Simulation summary

1. dehydrated amorphous SiO$_{2}$ with strained, exposed Si sites and 1.4 free OH/nm², O atom (in CO2; bonded to C; accepting an H bond from O) of reacted CO2 (inserted into a surface Si-O bond), surface coverage 0.69 nm⁻²: r2SCAN ΔSCF on r2SCAN+rVV10 geometries (remark: not checked against measurements; one small patch, and a learned potential made the glass; the surface is metastable, as it has a lower form; other products may be lower) core-level O 1s binding-energy shift (relative to O bonded to C in gaseous CO2) -3.41 eV, initial-state part of the O 1s shift (relative to O bonded to C in gaseous CO2) -1.76 eV, final-state (screening) part of the O 1s shift (relative to O bonded to C in gaseous CO2) -1.65 eV
2. amorphous In-Ga-Zn oxide (In:Ga:Zn = 3:1:2), In atom (bonded to 5 O at 2.04 to 2.35 Å), defect-free, quenched sample 4: DFT-r2SCAN (remark: such values missed their lab check, which had only other elements; a learned potential made the glass) quadrupole coupling C_Q of ¹¹⁵In 405 MHz, field-gradient asymmetry η 0.61
3. monoclinic ZrO2 (P21/c), Se on O's site, on the 4e site with 3 Zr + 1 O neighbours at a mean 2.21 Å, with the pure elements as reservoirs: rev-vdW-DF2 with HSE06 band edges (remark: not checked against measurements) formation energy with Fermi level in mid gap 6.15 eV, most stable charge with Fermi level in mid gap 0.00 e
4. otherwise clean 2×1 surface of fully strained Si$_{0.5}$Ge$_{0.5}$(001) on Si, in-plane strain −2.0%, reaction SiCl3* → SiCl2* + Cl* (decomposition of an adsorbed fragment; the group's Cl moves to a surface Si atom that is two bonds from its site, and its Si atom bonds to a surface Ge atom that is two bonds from its site) at the two atoms of one dimer (Si-SiCl3 and Si-Cl), slab model with a 2.36 nm² lateral cell: transition-state theory on r2SCAN+rVV10 (remark: this method missed its lab check on barriers; a state with two lone dangling bonds may have a lower, spin-polarized form; one random arrangement of the alloy; the reference surface relaxed to a lower form) log10 of the rate constant of crossing the barrier in s⁻¹ (400 °C) 7.8, log10 of the rate constant of crossing the barrier in s⁻¹ (600 °C) 9.0, log10 of the rate constant of crossing the barrier in s⁻¹ (800 °C) 9.8, log10 of the rate constant of crossing the barrier in s⁻¹ (1000 °C) 10.3
5. single gas-phase pair of neutral V and Sb atoms, energy: CM frame, scattering: classical, potential: repulsive part, state: lowest found: scalar-relativistic PBE0 (remark: not checked against measurements) momentum-transfer cross section (at 100 eV) 4.63 Å², momentum-transfer cross section (at 300 eV) 2.82 Å², momentum-transfer cross section (at 1000 eV) 1.45 Å², momentum-transfer cross section (at 3000 eV) 0.754 Å²
6. CH$_{3}$N(CH)CHCN(CH$_{2}$)CH$_{3}$* → CH$_{3}$N(C)CHCN(CH$_{2}$)CH$_{3}$* + H* on Co(0001): r2SCAN+rVV10//rev-vdW-DF2 (remark: not checked against measurements; its magnetic state may differ from rev-vdW-DF2's) reaction energy (each species adsorbed separately) -0.22 eV
7. α-AlF3(01-12) at its fivefold site, top Al atom (originally bonded to 5 F) carrying 2 hfac (the surface has 2 F fewer), 1.92 nm² cell: r2SCAN+rVV10 (remark: a state may be metastable) Bader charge of the Al atom 2.66 e, total Bader charge of the ligands -1.77 e, outward displacement of the Al atom 0.30 Å, length of the Al atom's shortest bond to the surface 1.76 Å, number of the Al atom's remaining bonds to the surface 4
8. boron nitride (F-43m), boron–nitrogen divacancy (V$_{\mathrm{B}}$–V$_{\mathrm{N}}$), lowest-energy structure taken separately for each charge: DFT-r2SCAN (remark: not checked against measurements) transition level above valence band (-1/-2) 2.37 eV, pressure coefficient of the transition level's height above the valence band (-1/-2) 6 meV/GPa, pressure coefficient of the transition level's depth below the conduction band (-1/-2) -2 meV/GPa
9. the reaction MoO(CH3)Cl3* + H* → MoOCl3* + CH4* on Mo(111): optB88-vdW//rev-vdW-DF2 (remark: the same calculation in rev-vdW-DF2 missed its lab check; only an estimate, as no saddle converged; a reactant or product has no intact minimum; further bonds break past the saddle) activation barrier from the separately adsorbed reactants 0.45 eV
10. bare TiN(100), reaction APTES → C9H22NO3Si* + H* (by C-H scission, with the H going to the surface's N; APTES = (3-aminopropyl)triethoxysilane), 1.16 nm² cell: RPBE//r2SCAN+rVV10 (remark: r2SCAN+rVV10 missed its lab check on barriers; crowded by its periodic images) activation barrier (from the adsorbed state) 1.59 eV, transition-state energy (relative to the separated reactants) 2.28 eV
11. bare, unpassivated (0001) surface of the α polymorph of Al$_{2}$O$_{3}$, C atom (bonded to 3 H and C; C-C 1.48 Å) of intact adsorbed acetone, surface coverage 0.73 nm⁻²: HSE06 ΔSCF on r2SCAN+rVV10 geometries core-level C 1s binding energy (from the vacuum level of the adsorbate-free surface, calibrated to one measured line) 290.98 eV
12. aqueous cleavage of the Ti-N bond of Ti(NH2)3-NHTi(NH2)3 (a cluster model of a nitrogen-rich nitride of Ti) by HF, with 3 extra explicit water molecules and 1 M etchant, route where the new group first attaches to the metal: ωB97M-V/C-PCM//B3LYP-D4 (remark: this method missed its lab check; the metal has fewer neighbors than in many solids, so may react far more easily than its film; the metal may hold too few waters; ωB97M-V's barriers on metals are below measured ones; forms with a further bridge, which can be much lower, were left out) Gibbs energy barrier at 25 °C (largest rise from the reactants or any minimum reached first, even off the path) 29.3 kJ/mol, log10 of the Eyring rate per bond in s⁻¹ (25 °C, 1 mol/L of etchant) 7.7
13. the gas-phase ion-pair formation e⁻ + GeFBr3 → GeFBr2⁺ + Br⁻ + e⁻: PBE0-D3(BJ)//ωB97X-D3(BJ) (remark: not checked against measurements) thermochemical threshold energy at 0 K 8.45 eV
14. HBr adsorbed on the clean m-HfO$_{2}$(-111) surface, molecular adsorbate, areal density 0.76 nm⁻²: RPA+rSE@PBEsol//r2SCAN+rVV10 (remark: not checked against measurements; at best metastable, as a reacted form is lower in r2SCAN+rVV10) adsorption energy (negative if bound) -0.51 eV
15. amorphous indium gallium oxide with an atomic In:Ga ratio of 1:1, In atom (with a share of the trapped electrons; neighbours O at 2.16, 2.18, 2.23 and 2.32 Å; nearest metal In at 2.94 Å; 2.05 Å from the defect) at an O vacancy (charge 0; the missing O was bonded to 4 In; nearest metals In at 1.7 Å, In at 2.1 Å, In at 2.5 Å, In at 2.6 Å and Ga at 3.8 Å): HSE06 on r2SCAN geometries (remark: such values missed their lab check, which had only other elements; a learned potential made the glass; includes a lasting rearrangement of the glass) quadrupole coupling C_Q of ¹¹⁵In 345 MHz, field-gradient asymmetry η 0.23
16. RuI3 adsorbed on Al-terminated RuAl(100): rev-vdW-DF2 (remark: some starts fell apart, so it may be short-lived) shortest bond from adsorbate Ru to surface Al 2.47 Å, shortest bond from adsorbate Ru to surface Ru 2.92 Å, shortest bond from adsorbate I to surface Al 2.75 Å, longest Ru-I bond length within the adsorbate 2.92 Å